{"compound": "O3-NaScO2", "method": "r2SCAN", "high-frequency dielectric constant ε∞ (r2SCAN)": 3.56}
{"compound": "Au1 N4 Ti5", "space_group": "R-3m, No. 166", "system": "compare: mixture", "method": "PBEsol against the same mixture relaxed again", "PBEsol energy relative to the mixture of competing phases [meV per atom]": 30}
{"compound": "As2 S6 Te1 (7 1 -2)", "space_group": "C2/m, No. 12", "method": "r2SCAN+D4", "remark": "perhaps lowered by a distortion", "surface energy [J/m2]": 0.19}
{"compound": "OsAsSe", "space_group": "P21/c", "method": "r2SCAN", "formation energy from the elements [eV per atom]": -0.30}
{"compound": "m-Ni4B3", "system": "interstitial Be (Be(i))", "method": "r2SCAN", "binding energy of a single interstitial Be atom [eV]": -0.69, "volume change on inserting one Be atom [Å3]": 8.9, "change in total magnetic moment of the cell on adding one Be atom [μ_B]": 0.00}
{"compound": "As1 In2 Te3 (0 1 0)", "space_group": "Immm, No. 71", "method": "RPBE", "electron work function [eV]": 4.13}
{"compound": "Bi3 La1 S6", "space_group": "P2_1/m, No. 11", "method": "r2SCAN", "cell volume per atom [Å^3/atom]": 26.6}
{"compound": "η2-CuAl", "space_group": "C2/m", "method": "r2SCAN+rVV10", "formation energy E_f of the most favorable swap defect between two different elements [eV]": 0.71}